First-principles data

tetragonal LaY₂GaC (P4/mmm) by DFT (r2SCAN) -> interband contribution to ε_2 at 3 eV 9.9, interband contribution to ε_2 at 5 eV 7.8
monoclinic Hf₂ZrTi₃N₆ (C2/m) by DFT (r2SCAN) -> interband contribution to ε_2 at 0.5 eV 87, interband contribution to ε_2 at 0.75 eV 22, interband contribution to ε_2 at 1 eV 9.3, interband contribution to ε_2 at 1.25 eV 5.8, interband contribution to ε_2 at 1.5 eV 4.6, interband contribution to ε_2 at 2 eV 2.7
rhombohedral AuBi₂As (R3m) by r2SCAN+rVV10 -> interband contribution to ε_2 at 0.5 eV 107, interband contribution to ε_2 at 0.75 eV 120, interband contribution to ε_2 at 1 eV 92, interband contribution to ε_2 at 1.25 eV 63, interband contribution to ε_2 at 1.5 eV 43, interband contribution to ε_2 at 2 eV 28
orthorhombic ScTiPd₄ (Cmcm) by DFT (r2SCAN) -> interband contribution to ε_2 at 3 eV 21, interband contribution to ε_2 at 5 eV 9.0
hexagonal Ta₂Mn₃Ge (P6₃/mmc) by DFT (r2SCAN) -> interband contribution to ε_2 at 3 eV 17, interband contribution to ε_2 at 5 eV 12
Y4GeSbTe2 (P2/m) by r2SCAN+rVV10 -> interband contribution to ε_2 at 3 eV 7.7, interband contribution to ε_2 at 5 eV 10
trigonal Ti₃NbGa₂C₂ (P3m1) by DFT (r2SCAN) -> interband contribution to ε_2 at 0.5 eV 36, interband contribution to ε_2 at 0.75 eV 35, interband contribution to ε_2 at 1 eV 32, interband contribution to ε_2 at 1.25 eV 22, interband contribution to ε_2 at 1.5 eV 23, interband contribution to ε_2 at 2 eV 19
orthorhombic MnZr₂N₃ (Immm) by DFT (r2SCAN) -> interband contribution to ε_2 at 0.5 eV 32, interband contribution to ε_2 at 0.75 eV 18, interband contribution to ε_2 at 1 eV 9.6, interband contribution to ε_2 at 1.25 eV 6.0, interband contribution to ε_2 at 1.5 eV 6.1, interband contribution to ε_2 at 2 eV 11